Relaxed structures from a DFT study of these cases:
- interstitial N in Ru2Si (Pnma)
- off-center N on Si's site in Ru2Si (Pnma)
- interstitial N next to a vacancy of Ru in Ru2Si (Pnma)

They can include metastable forms and reference structures, such as a clean host or a free molecule. Learned potentials proposed many of the starting structures, and made any amorphous part.

A periodic cell (NRu128Si63), relaxed in r2SCAN:
192
Lattice="0 0 -14.7835 -10.5343 -8.0128 -7.3918 -10.5343 8.0128 7.3918" pbc="T T T"
Si -11.593 -7.012 -19.201
Ru -12.291 -5.01 -17.996
Ru -7.025 -5.014 -17.995
Si -9.478 -5.005 -17.761
Ru -10.606 -7.006 -16.913
Ru -15.874 -3.005 -16.912
Ru -10.609 -3.005 -16.914
Ru -5.343 -3.005 -16.926
Ru -13.242 -3.005 -16.354
Ru -7.977 -3.005 -16.369
Si -12.108 -5.002 -15.511
Si -6.83 -5.008 -15.514
Si -17.378 -1.003 -15.499
Si -12.108 -1.007 -15.511
Si -6.83 -1.002 -15.514
Si -1.593 -0.971 -15.462
Ru -9.652 -5.006 -15.271
Ru -14.924 -1.007 -15.271
Ru -9.652 -1.003 -15.271
Ru -4.364 -1.03 -15.271
Ru -11.412 -7.009 -14.308
Ru -16.67 -3.005 -14.29
Ru -11.404 -3.005 -14.3
Ru -6.174 -3.005 -14.306
Si -14.218 -3.005 -14.062
Si -8.941 -3.005 -14.069
Ru -13.089 -5.003 -13.218
Ru -7.826 -5.016 -13.218
Ru -18.362 -1.008 -13.21
Ru -13.089 -1.006 -13.218
Ru -7.826 -0.994 -13.218
Ru -2.558 -1.007 -13.194
Ru -10.456 -5.008 -12.659
Ru -15.726 -0.998 -12.651
Ru -10.456 -1.002 -12.659
Ru -5.194 -1.012 -12.653
Si -11.579 -7.002 -11.82
Si -16.869 -3.005 -11.808
Si -11.591 -3.005 -11.811
Si -6.334 -3.005 -11.808
Si -16.862 1.003 -11.811
Si -11.579 0.992 -11.82
Si -6.325 1 -11.81
Ru -14.048 -3.005 -11.572
Ru -8.783 -3.005 -11.577
Ru -19.315 1.001 -11.574
Ru -14.024 1.013 -11.576
Ru -8.776 0.996 -11.567
Ru -3.514 1.001 -11.573
Ru -12.286 -5.006 -10.605
Ru -7.023 -5.008 -10.599
Ru -17.561 -1.003 -10.597
Ru -12.286 -1.003 -10.605
Ru -7.023 -1.002 -10.599
Ru -1.751 -1.001 -10.596
Ru -12.285 3.03 -10.63
Ru -7.022 3.005 -10.598
Si -9.477 -5.005 -10.362
Si -14.741 -0.997 -10.369
Si -9.477 -1.004 -10.362
Si -4.213 -0.996 -10.363
Si -14.8 2.989 -10.382
Si -9.479 3.012 -10.401
Si -4.21 3.004 -10.366
Ru -10.614 -7.018 -9.527
Ru -15.877 -3.005 -9.518
Ru -10.609 -3.005 -9.518
Ru -5.34 -3.005 -9.515
Ru -15.877 0.995 -9.517
Ru -10.614 1.009 -9.527
Ru -5.342 1.002 -9.517
Ru -10.601 5.008 -9.52
Ru -13.244 -3.005 -8.963
Ru -7.974 -3.005 -8.958
Ru -18.511 0.997 -8.953
Ru -13.242 1.006 -8.969
Ru -7.977 1.007 -8.96
Ru -2.705 1.001 -8.959
Ru -13.226 5.008 -8.973
Ru -7.971 5.008 -8.948
Si -12.118 -5.011 -8.115
Si -6.84 -5.012 -8.115
Si -17.372 -0.999 -8.106
Si -12.118 -0.999 -8.115
Si -6.84 -0.998 -8.115
Si -1.558 -1.014 -8.122
Si -12.127 2.974 -8.071
Si -6.844 3.007 -8.107
Ru -9.662 -5.016 -7.881
Ru -14.917 -1 -7.876
Ru -9.662 -0.993 -7.881
Ru -4.385 -1.001 -7.878
Ru -14.898 3.034 -7.879
Ru -9.664 3.019 -7.893
Ru -4.39 3.01 -7.879
Ru -9.664 6.996 -7.893
Ru -11.409 -7.002 -6.896
Ru -16.672 -3.005 -6.898
Ru -11.417 -3.005 -6.909
Ru -6.137 -3.005 -6.911
Ru -16.665 1.012 -6.908
Ru -11.409 0.993 -6.896
Ru -6.148 1.002 -6.902
Ru -11.417 5.008 -6.903
Si -14.22 -3.005 -6.67
Si -8.964 -3.005 -6.678
Si -19.506 0.998 -6.662
Si -14.218 1.015 -6.676
Si -8.958 1.013 -6.674
Si -3.704 1.02 -6.674
Si -8.97 5.008 -6.654
Si -14.286 5.008 -6.575
Ru -13.097 -5.011 -5.824
Ru -7.828 -5.01 -5.831
Ru -18.362 -0.992 -5.825
Ru -13.097 -0.998 -5.824
Ru -7.828 -0.999 -5.831
Ru -2.546 -0.965 -5.848
Ru -13.093 3.01 -5.802
Ru -7.828 3.011 -5.819
Ru -10.461 -5.001 -5.264
Ru -15.729 -0.997 -5.265
Ru -10.461 -1.008 -5.264
Ru -5.188 -1.012 -5.272
Ru -15.728 3.015 -5.261
Ru -10.458 3.005 -5.264
Ru -5.192 3.001 -5.259
Ru -10.458 7.011 -5.264
Si -16.843 -3.005 -4.414
Si -11.597 -3.005 -4.417
Si -6.34 -3.005 -4.419
Si -16.859 1.003 -4.418
Si -11.593 1.002 -4.418
Si -6.328 1.001 -4.419
Si -11.57 5.008 -4.399
Ru -14.05 -3.005 -4.183
Ru -8.78 -3.005 -4.193
Ru -19.311 1.007 -4.176
Ru -14.048 1.002 -4.181
Ru -8.781 1.002 -4.182
Ru -3.489 0.99 -4.184
Ru -8.793 5.008 -4.156
Ru -14.032 5.008 -4.147
Ru -17.556 -1.001 -3.206
Ru -12.291 -1 -3.213
Ru -7.025 -0.995 -3.211
Ru -1.751 -1.027 -3.238
Ru -12.285 3.004 -3.205
Ru -7.027 3.006 -3.205
Si -14.744 -1.001 -2.974
Si -9.478 -1.005 -2.977
Si -4.266 -0.986 -2.99
Si -14.747 2.999 -2.972
Si -9.484 3.006 -2.968
Si -4.207 3 -2.977
Si -9.484 7.01 -2.968
Ru -15.877 1.001 -2.126
Ru -10.606 0.997 -2.13
Ru -5.343 1.008 -2.126
Ru -10.62 5.008 -2.081
Ru -18.511 0.996 -1.568
Ru -13.239 1.002 -1.568
Ru -7.977 1.006 -1.561
Ru -2.708 0.997 -1.577
Ru -13.242 5.008 -1.547
Ru -7.984 5.008 -1.533
Si -12.092 3.018 -0.73
Si -6.838 3.002 -0.714
Ru -14.919 3.004 -0.486
Ru -9.656 3.008 -0.487
Ru -4.383 3.004 -0.484
Ru -9.656 7.008 -0.487
Ru -16.683 1.001 0.489
Ru -11.412 1 0.476
Ru -6.131 0.991 0.484
Ru -11.457 5.008 0.587
Si -19.493 0.99 0.718
Si -14.238 0.983 0.717
Si -8.972 1.005 0.729
Si -3.684 0.988 0.716
Si -14.199 5.008 0.729
Si -9.035 5.008 0.785
Ru -13.08 2.968 1.544
Ru -7.828 2.995 1.567
Ru -15.722 3.015 2.119
Ru -10.474 2.982 2.114
Ru -5.194 3 2.127
Ru -10.474 7.034 2.114
Ru -14.024 5.008 3.172
Ru -8.744 5.008 3.204
N -12.232 5.008 4.081
Si -9.479 7.004 4.382

A periodic cell (NRu127Si64), relaxed in r2SCAN:
192
Lattice="0 0 -14.7835 -10.5343 -8.0128 -7.3918 -10.5343 8.0128 7.3918" pbc="T T T"
Si -11.598 -7.01 -19.205
Ru -12.287 -5.002 -18.004
Ru -7.046 -5.015 -18.004
Si -9.492 -5.009 -17.758
Ru -10.61 -7.015 -16.918
Ru -5.375 -3.086 -16.937
Ru -15.877 -3.001 -16.912
Ru -10.628 -3.016 -16.895
Ru -13.246 -3.002 -16.351
Ru -7.993 -3.025 -16.346
Si -12.108 -5.005 -15.505
Si -6.853 -5.018 -15.505
Si -17.373 -1.002 -15.498
Si -12.115 -1.002 -15.509
Si -6.879 -1.002 -15.487
Si -1.614 -1.002 -15.525
Ru -9.664 -5.021 -15.264
Ru -14.926 -1.002 -15.266
Ru -9.652 -1.002 -15.26
Ru -4.386 -1.002 -15.24
Ru -11.444 -7.033 -14.309
Ru -16.675 -3.017 -14.291
Ru -11.415 -2.997 -14.294
Ru -6.15 -3.006 -14.308
Si -14.225 -2.998 -14.056
Si -8.959 -3.007 -14.056
Ru -13.096 -5.001 -13.218
Ru -7.825 -5.008 -13.214
Ru -18.366 -1.002 -13.222
Ru -13.092 -1.002 -13.214
Ru -7.829 -1.002 -13.198
Ru -2.56 -1.002 -13.219
Ru -10.454 -4.997 -12.666
Ru -15.73 -1.002 -12.656
Ru -10.46 -1.002 -12.644
Ru -5.192 -1.002 -12.647
Si -11.493 -6.986 -11.803
Si -16.862 -3.006 -11.812
Si -11.593 -3.007 -11.804
Si -6.33 -3.008 -11.819
Si -16.862 1.002 -11.812
Si -11.593 1.004 -11.804
Si -6.33 1.005 -11.819
Ru -14.047 -2.996 -11.573
Ru -8.777 -3.008 -11.568
Ru -19.32 0.997 -11.578
Ru -14.047 0.992 -11.573
Ru -8.777 1.004 -11.568
Ru -3.52 0.998 -11.584
Ru -12.285 -5.013 -10.601
Ru -7.028 -5.012 -10.596
Ru -17.558 -1.002 -10.605
Ru -12.293 -1.002 -10.599
Ru -7.005 -1.002 -10.589
Ru -1.761 -1.002 -10.626
Ru -12.285 3.009 -10.601
Ru -7.028 3.009 -10.596
Si -9.479 -5.015 -10.363
Si -14.75 -1.002 -10.364
Si -9.457 -1.002 -10.355
Si -14.73 2.975 -10.361
Si -9.479 3.012 -10.363
Si -4.205 3.012 -10.371
Si -4.207 -1.002 -10.329
Ru -10.616 -7.035 -9.513
Ru -15.883 -3.004 -9.518
Ru -10.605 -3.001 -9.522
Ru -5.345 -3.03 -9.531
Ru -15.883 1.001 -9.518
Ru -10.605 0.998 -9.522
Ru -5.345 1.027 -9.531
Ru -10.616 5.032 -9.513
Ru -13.241 -3.001 -8.956
Ru -7.963 -2.988 -8.952
Ru -18.513 1.002 -8.961
Ru -13.241 0.998 -8.956
Ru -7.963 0.985 -8.952
Ru -2.708 1.026 -8.992
Ru -13.247 4.977 -8.961
Ru -7.97 5.004 -8.948
Si -1.547 -1.002 -8.204
Si -12.103 -5.001 -8.113
Si -6.833 -4.978 -8.098
Si -17.383 -1.002 -8.113
Si -12.09 -1.002 -8.113
Si -6.801 -1.002 -8.073
Si -12.103 2.998 -8.113
Si -6.833 2.975 -8.098
Ru -9.654 -5.006 -7.886
Ru -14.924 -1.002 -7.883
Ru -9.641 -1.002 -7.871
Ru -4.357 -1.002 -7.916
Ru -14.927 2.993 -7.87
Ru -9.654 3.003 -7.886
Ru -4.385 3.021 -7.882
Ru -9.671 7.011 -7.873
Ru -11.424 -7.017 -6.909
Ru -16.682 -3.002 -6.906
Ru -11.402 -3.007 -6.907
Ru -6.126 -3.017 -6.882
Ru -16.682 0.999 -6.906
Ru -11.402 1.004 -6.907
Ru -6.126 1.013 -6.882
Ru -11.424 5.014 -6.909
Si -14.225 -2.991 -6.665
Si -8.943 -3.003 -6.67
Si -19.507 0.995 -6.663
Si -14.225 0.988 -6.665
Si -8.943 1 -6.67
Si -3.684 1.013 -6.735
Si -14.226 5.004 -6.679
Si -8.97 5.005 -6.672
Ru -13.099 -5.004 -5.829
Ru -7.832 -5.011 -5.815
Ru -18.356 -1.002 -5.817
Ru -13.078 -1.002 -5.825
Ru -7.767 -1.002 -5.791
Ru -2.548 -1.002 -5.824
Ru -13.099 3.001 -5.829
Ru -7.832 3.008 -5.815
Ru -10.466 -5.02 -5.271
Ru -15.72 -1.002 -5.266
Ru -10.429 -1.002 -5.282
Ru -15.73 3.001 -5.263
Ru -10.466 3.017 -5.271
Ru -5.196 2.991 -5.252
Ru -10.463 7.011 -5.27
Si -6.41 -2.976 -4.452
Si -6.41 0.972 -4.452
Si -16.855 -3.002 -4.417
Si -11.582 -2.999 -4.427
Si -16.855 0.999 -4.417
Si -11.582 0.996 -4.427
Si -11.598 5.007 -4.422
Ru -14.041 -3.002 -4.181
Ru -8.826 -3.003 -4.177
Ru -19.311 1.005 -4.181
Ru -14.041 0.998 -4.181
Ru -8.826 1 -4.177
Ru -3.455 1.033 -4.216
Ru -14.054 5.012 -4.192
Ru -8.786 5.013 -4.186
N -3.546 -1.002 -4.125
Ru -17.547 -1.002 -3.203
Ru -12.271 -1.002 -3.22
Ru -7.078 -1.002 -3.203
Ru -1.76 -1.002 -3.226
Ru -12.287 2.998 -3.221
Ru -7.046 3.011 -3.221
Si -14.735 -1.002 -2.972
Si -9.54 -1.002 -2.963
Si -14.739 2.997 -2.979
Si -9.492 3.006 -2.974
Si -4.195 3.034 -2.969
Si -9.474 7.011 -2.978
Si -4.72 -1.002 -2.833
Ru -5.375 1.083 -2.153
Ru -15.877 0.998 -2.128
Ru -10.628 1.013 -2.111
Ru -10.61 5.011 -2.134
Ru -18.504 1.006 -1.556
Ru -13.246 0.998 -1.567
Ru -7.993 1.022 -1.562
Ru -2.713 1.032 -1.57
Ru -13.242 4.984 -1.6
Ru -7.979 5.008 -1.569
Si -12.108 3.002 -0.721
Si -6.853 3.015 -0.721
Ru -14.92 2.989 -0.49
Ru -9.664 3.018 -0.48
Ru -4.393 3.017 -0.478
Ru -9.642 7.011 -0.491
Ru -16.675 1.014 0.492
Ru -11.415 0.994 0.489
Ru -6.15 1.003 0.475
Ru -11.444 5.03 0.475
Si -19.504 1.005 0.72
Si -14.225 0.995 0.728
Si -8.959 1.004 0.727
Si -3.692 1.006 0.713
Si -14.218 4.996 0.657
Si -8.973 5.015 0.729
Ru -13.096 2.998 1.566
Ru -7.825 3.005 1.57
Ru -15.73 3.019 2.139
Ru -10.454 2.994 2.118
Ru -5.195 3.008 2.129
Ru -10.456 7.011 2.116
Si -11.493 4.983 2.981
Ru -13.989 4.977 3.176
Ru -8.777 5.005 3.211
Si -9.439 7.011 4.414

A periodic cell (NRu127Si64), relaxed in r2SCAN:
192
Lattice="0 0 -14.7835 -10.5343 -8.0128 -7.3918 -10.5343 8.0128 7.3918" pbc="T T T"
Si -11.593 -7.014 -19.197
Ru -12.297 -5.008 -17.991
Ru -6.994 -4.988 -18.027
Si -9.48 -5.011 -17.742
Ru -10.612 -7.009 -16.907
Ru -15.876 -3.012 -16.908
Ru -10.633 -3.006 -16.896
Ru -5.407 -2.833 -16.931
Ru -8.015 -3.007 -16.355
Ru -13.251 -3.009 -16.349
Si -12.121 -5.016 -15.499
Si -6.869 -5.006 -15.506
Si -17.379 -1.012 -15.505
Si -12.108 -0.999 -15.511
Si -6.863 -0.983 -15.514
Si -1.588 -0.993 -15.482
Ru -9.671 -5.018 -15.256
Ru -14.925 -1.008 -15.277
Ru -9.665 -0.984 -15.268
Ru -4.392 -0.976 -15.241
Ru -11.429 -7.034 -14.286
Ru -16.67 -3.009 -14.289
Ru -11.421 -3.013 -14.298
Ru -6.159 -2.992 -14.328
Si -14.222 -3.009 -14.058
Si -8.966 -2.999 -14.063
Ru -13.089 -5.011 -13.204
Ru -7.834 -5.002 -13.211
Ru -18.356 -0.995 -13.224
Ru -13.081 -1.012 -13.224
Ru -7.825 -1 -13.216
Ru -2.555 -0.994 -13.204
Ru -15.711 -0.993 -12.656
Ru -10.45 -1.017 -12.668
Ru -5.189 -1 -12.65
Ru -10.459 -5.003 -12.649
Si -11.568 -6.999 -11.81
Si -16.843 -3.003 -11.811
Si -11.592 -3.003 -11.801
Si -6.331 -2.993 -11.822
Si -16.889 0.986 -11.8
Si -11.488 0.975 -11.806
Si -6.31 1.001 -11.802
Ru -14.044 -3.004 -11.569
Ru -8.778 -3.001 -11.569
Ru -19.317 1.014 -11.579
Ru -13.991 1.011 -11.621
Ru -8.77 0.997 -11.567
Ru -3.514 1 -11.56
N -14.07 3.002 -11.527
Ru -12.292 -5.009 -10.594
Ru -7.022 -5.005 -10.599
Ru -17.552 -1.006 -10.599
Ru -12.293 -0.989 -10.602
Ru -7.021 -0.999 -10.595
Ru -1.743 -1.002 -10.596
Ru -12.253 3.004 -10.607
Ru -7.01 2.998 -10.588
Si -9.47 -5.004 -10.361
Si -14.742 -0.985 -10.363
Si -9.475 -0.995 -10.363
Si -9.456 3.004 -10.372
Si -4.216 3.004 -10.363
Si -4.198 -1 -10.349
Si -15.076 3.161 -10.123
Ru -10.597 -7.005 -9.512
Ru -15.869 -3.006 -9.523
Ru -10.608 -3.002 -9.522
Ru -5.341 -2.997 -9.528
Ru -15.876 1.009 -9.517
Ru -10.605 1.022 -9.508
Ru -5.336 0.999 -9.503
Ru -10.614 4.986 -9.521
Ru -13.241 -3.002 -8.961
Ru -7.972 -3.006 -8.955
Ru -18.515 1.006 -8.965
Ru -13.239 0.99 -8.958
Ru -2.701 0.994 -8.95
Ru -13.267 5.042 -8.973
Ru -7.96 0.994 -8.94
Ru -7.973 4.995 -8.947
Si -12.116 -5.007 -8.111
Si -6.825 -4.998 -8.124
Si -17.381 -0.996 -8.115
Si -12.112 -1.002 -8.109
Si -6.828 -1.022 -8.107
Si -1.593 -1.022 -8.095
Si -12.127 3.014 -8.139
Si -6.823 2.98 -8.09
Ru -9.666 -5.009 -7.883
Ru -14.927 -1.004 -7.88
Ru -9.665 -0.997 -7.888
Ru -4.379 -0.989 -7.856
Ru -9.66 2.998 -7.872
Ru -4.379 2.992 -7.866
Ru -9.665 7.009 -7.889
Ru -14.92 3.019 -7.804
Ru -11.411 -7.007 -6.905
Ru -16.677 -3.004 -6.909
Ru -11.417 -3.005 -6.905
Ru -6.097 -3.018 -6.892
Ru -16.686 1.007 -6.906
Ru -11.422 1.014 -6.905
Ru -6.119 0.955 -6.855
Ru -11.424 5.009 -6.929
Si -14.227 -3.014 -6.676
Si -8.974 -3.002 -6.681
Si -19.491 0.994 -6.67
Si -14.221 0.996 -6.68
Si -8.966 0.993 -6.67
Si -14.211 5.031 -6.675
Si -8.971 5.009 -6.666
Si -3.659 0.981 -6.647
Ru -13.094 -5.005 -5.82
Ru -7.829 -4.998 -5.849
Ru -2.541 -1.07 -5.761
Ru -18.353 -1.003 -5.828
Ru -13.1 -1.007 -5.829
Ru -7.831 -1.025 -5.821
Ru -13.086 3.012 -5.825
Ru -7.826 3 -5.826
Ru -10.472 -5.016 -5.262
Ru -15.727 -1.002 -5.267
Ru -10.47 -0.997 -5.277
Ru -15.737 3.02 -5.25
Ru -10.46 3.016 -5.27
Ru -5.186 2.993 -5.257
Ru -10.453 7.012 -5.269
Ru -5.174 -1.073 -5.184
Si -6.446 -3.009 -4.468
Si -16.851 -3.011 -4.419
Si -11.596 -3.008 -4.418
Si -16.856 0.999 -4.42
Si -11.595 1.002 -4.424
Si -6.322 0.989 -4.398
Si -11.592 5.017 -4.433
Ru -14.052 -3.005 -4.182
Ru -8.843 -3.012 -4.184
Ru -19.308 1.004 -4.177
Ru -14.054 1.004 -4.199
Ru -8.787 1.006 -4.197
Ru -3.491 0.975 -4.176
Ru -14.048 5.016 -4.188
Ru -8.761 5.01 -4.189
Ru -17.55 -1.007 -3.209
Ru -12.291 -1.003 -3.218
Ru -7.107 -0.983 -3.211
Ru -1.663 -0.994 -3.187
Ru -12.297 3.009 -3.239
Ru -7.013 3.003 -3.208
Si -4.043 -1.063 -2.971
Si -14.745 -1.003 -2.978
Si -9.53 -1.001 -2.985
Si -14.747 3.007 -2.992
Si -9.465 3.008 -2.989
Si -4.212 2.988 -2.978
Si -9.472 7.019 -2.984
Ru -15.872 0.998 -2.137
Ru -10.609 1.016 -2.138
Ru -5.33 0.96 -2.134
Ru -10.599 5.003 -2.143
Ru -18.499 1.001 -1.568
Ru -13.234 0.998 -1.599
Ru -7.978 1.011 -1.574
Ru -2.705 0.995 -1.562
Ru -13.24 5.008 -1.591
Ru -7.968 5.013 -1.571
Si -12.037 3.009 -0.825
Si -6.845 3.007 -0.719
Ru -14.905 3.004 -0.524
Ru -9.616 3.008 -0.495
Ru -4.393 2.996 -0.498
Ru -9.657 7.009 -0.501
Ru -16.668 1.013 0.479
Ru -11.433 1.033 0.476
Ru -6.153 1.006 0.484
Ru -11.413 4.988 0.473
Si -19.497 0.999 0.714
Si -14.19 0.985 0.658
Si -8.964 1.012 0.731
Si -3.691 1.019 0.739
Si -14.201 5.044 0.692
Si -8.962 5.011 0.726
Ru -13.089 3.075 1.545
Ru -7.814 3.01 1.58
Ru -15.732 2.931 2.025
Ru -10.438 3.001 2.116
Ru -5.188 2.999 2.127
Ru -10.431 7.018 2.116
Si -11.56 5.028 2.959
Ru -8.772 5.007 3.215
Si -9.463 7.004 4.418

A periodic cell (NRu127Si64), relaxed in r2SCAN:
192
Lattice="0 0 -14.7835 -10.5343 -8.0128 -7.3918 -10.5343 8.0128 7.3918" pbc="T T T"
Si -11.579 -7.011 -19.192
Ru -12.286 -5.003 -17.988
Ru -7.016 -5.041 -18.016
Si -9.481 -5.009 -17.749
Ru -10.611 -7.008 -16.902
Ru -15.875 -3.004 -16.906
Ru -10.614 -2.999 -16.899
Ru -5.365 -2.896 -16.788
Ru -13.246 -3.003 -16.347
Ru -8.005 -2.997 -16.332
Si -12.12 -5.015 -15.492
Si -6.856 -5.014 -15.506
Si -17.391 -1.03 -15.52
Si -12.114 -0.997 -15.501
Si -6.83 -1.006 -15.52
Si -1.578 -0.983 -15.49
Ru -9.678 -5.015 -15.256
Ru -14.931 -0.993 -15.265
Ru -9.673 -0.993 -15.262
Ru -4.372 -0.994 -15.253
Ru -11.436 -7.042 -14.272
Ru -16.68 -3.012 -14.296
Ru -11.428 -3.003 -14.292
Ru -6.156 -3.004 -14.27
Si -14.226 -3 -14.059
Si -8.978 -3.002 -14.053
Ru -13.097 -5.008 -13.206
Ru -7.836 -5.008 -13.217
Ru -18.358 -1 -13.221
Ru -13.094 -0.987 -13.215
Ru -7.828 -0.994 -13.222
Ru -2.554 -0.998 -13.209
Ru -10.466 -5.007 -12.652
Ru -15.718 -1.001 -12.656
Ru -10.46 -1.003 -12.654
Ru -5.189 -0.995 -12.653
Si -11.567 -7.012 -11.796
Si -16.85 -3.007 -11.808
Si -11.589 -3.006 -11.801
Si -6.328 -3.002 -11.794
Si -16.847 0.943 -11.79
Si -11.572 0.995 -11.815
Si -6.325 1.002 -11.818
Ru -14.041 -3 -11.573
Ru -8.781 -3.003 -11.576
Ru -19.304 1.019 -11.58
Ru -14.035 1.034 -11.556
Ru -8.779 1.002 -11.571
Ru -3.499 1.005 -11.569
Ru -12.289 -5.008 -10.591
Ru -7.035 -5.011 -10.6
Ru -17.56 -1.016 -10.591
Ru -12.291 -0.999 -10.6
Ru -7.023 -0.997 -10.606
Ru -1.742 -1.005 -10.598
Ru -12.226 3.001 -10.596
Ru -7.012 3 -10.605
Si -9.486 -5.01 -10.367
Si -14.742 -0.986 -10.365
Si -9.473 -1.001 -10.365
Si -4.199 -0.997 -10.374
Si -9.467 3.009 -10.377
Si -4.207 3.007 -10.364
Si -14.556 3.031 -10.252
Ru -10.616 5.016 -9.564
Ru -10.608 -7.025 -9.51
Ru -15.869 -3.005 -9.521
Ru -10.608 -3.001 -9.52
Ru -5.331 -3.005 -9.54
Ru -15.866 1.029 -9.508
Ru -10.599 1.003 -9.516
Ru -5.334 1.003 -9.522
Ru -13.242 -2.999 -8.959
Ru -7.977 -3 -8.965
Ru -18.516 1.009 -8.962
Ru -13.235 1.002 -8.95
Ru -7.964 1.001 -8.959
Ru -2.7 1 -8.954
Ru -13.251 5.004 -8.958
Ru -7.983 4.996 -8.966
Si -12.119 -5.005 -8.11
Si -6.83 -4.993 -8.128
Si -17.381 -0.998 -8.114
Si -12.106 -1.002 -8.114
Si -6.824 -1.012 -8.125
Si -1.601 -1.013 -8.1
Si -12.112 2.995 -8.101
Si -6.834 3 -8.113
Ru -9.667 -5.013 -7.892
Ru -14.93 -0.995 -7.88
Ru -9.66 -0.994 -7.886
Ru -4.369 -0.997 -7.89
Ru -14.942 3.008 -7.856
Ru -9.662 3.009 -7.892
Ru -4.381 3 -7.871
Ru -9.659 7.007 -7.884
Ru -11.409 -7.002 -6.9
Ru -16.68 -3.005 -6.908
Ru -11.414 -3.004 -6.905
Ru -6.106 -3.005 -6.919
Ru -16.689 1.001 -6.899
Ru -11.408 0.997 -6.897
Ru -6.137 0.99 -6.903
Ru -11.414 5.011 -6.943
Si -14.23 -3.002 -6.673
Si -8.974 -2.999 -6.682
Si -19.504 0.994 -6.672
Si -14.234 1.007 -6.664
Si -8.963 1.012 -6.679
Si -3.673 0.988 -6.66
Si -14.226 5.005 -6.666
Si -8.96 5.006 -6.669
Ru -7.839 -4.99 -5.857
Ru -13.089 -4.998 -5.819
Ru -2.561 -1.086 -5.769
Ru -18.365 -1.005 -5.828
Ru -13.095 -1.003 -5.827
Ru -7.833 -0.998 -5.841
Ru -13.09 3.008 -5.818
Ru -7.827 3.003 -5.828
Ru -10.461 -5.004 -5.265
Ru -15.726 -0.999 -5.267
Ru -10.461 -1.009 -5.262
Ru -5.174 -0.954 -5.295
Ru -15.737 3.002 -5.251
Ru -10.459 3.009 -5.273
Ru -5.193 2.999 -5.262
Ru -10.453 7.009 -5.269
Si -6.41 -2.927 -4.565
Si -16.836 -3.007 -4.418
Si -11.59 -3.005 -4.414
Si -16.871 0.999 -4.419
Si -11.583 1 -4.414
Si -6.337 1.015 -4.413
Si -11.589 5.009 -4.44
Ru -14.048 -3.004 -4.182
Ru -8.793 -3.006 -4.18
Ru -19.325 1.002 -4.186
Ru -14.034 0.999 -4.185
Ru -8.786 0.999 -4.188
Ru -3.488 0.99 -4.18
Ru -14.033 5.012 -4.188
Ru -8.771 5.009 -4.184
Ru -17.552 -1.004 -3.215
Ru -12.289 -1.004 -3.211
Ru -7.007 -1.004 -3.239
Ru -1.756 -1.001 -3.185
Ru -12.281 3.005 -3.21
Ru -7.025 3.004 -3.204
Si -4.176 -1.057 -3.026
Si -14.74 -1.004 -2.974
Si -9.46 -1.004 -2.964
Si -14.737 3.002 -3
Si -9.482 3.006 -2.986
Si -4.21 2.996 -2.979
Si -9.478 7.024 -2.981
Ru -15.87 0.998 -2.142
Ru -10.604 0.998 -2.129
Ru -5.329 0.974 -2.139
Ru -10.604 5.011 -2.14
Ru -18.507 0.998 -1.576
Ru -13.236 1 -1.562
Ru -7.972 0.99 -1.569
Ru -2.71 1.001 -1.561
Ru -13.244 5.003 -1.57
Ru -7.974 5.004 -1.563
Si -12.115 3.015 -0.724
Si -6.837 2.998 -0.725
Ru -14.91 2.998 -0.515
Ru -9.651 3.002 -0.501
Ru -4.386 3.006 -0.491
Ru -9.662 7.009 -0.49
Ru -16.704 0.989 0.461
Ru -11.423 1.026 0.497
Ru -6.135 0.997 0.477
Ru -11.397 5.008 0.47
Si -19.491 0.996 0.714
Si -14.235 1.017 0.739
Si -8.967 1.009 0.724
Si -3.683 1.022 0.74
Si -14.234 5.007 0.748
Si -8.967 5.003 0.727
Ru -7.819 3 1.561
Ru -13.081 3.063 1.585
Ru -15.706 2.866 1.986
Ru -10.449 3.023 2.122
Ru -5.187 2.998 2.124
Ru -10.463 6.983 2.145
Si -11.79 5.008 2.913
Ru -8.744 5.003 3.205
N -15.801 4.001 3.685
Si -9.462 7.006 4.41
